Calculated properties

According to DFT (r2SCAN), an O atom (bonded to 1 In and 3 Zn; 3.37 Å from the defect) at an O vacancy (charge 0; the missing O was bonded to 1 In, 1 Ga and 2 Zn; nearest metals Ga at 1.5 Å, Zn at 1.7 Å, In at 2.3 Å, Zn at 2.6 Å and Zn at 3.3 Å) in a-InGaZnO4 (remark: not checked against measurements; a learned potential made the glass; with the core hole its sign may differ) has an initial-state O 1s binding-energy shift (relative to its element's mean in the defect-free film) of -0.28 eV and an initial-state O 1s binding-energy shift (relative to the same atom without the defect) of 0.19 eV.